Within ωB97X-D3(BJ), the reactant complex of the gas-phase oxygen transfer WCp2 + N2O → WOCp2 + N2 (S = 1) is found to have a N-O internuclear distance for the bond broken in going from reactants to products of 1.18 Å, a MBO of the N–O bond that breaks in the reaction of 1.71, a W–O separation for the bond created by the reaction of 4.23 Å and a Mayer bond order (MBO) of the W–O bond created during the reaction of 0.00.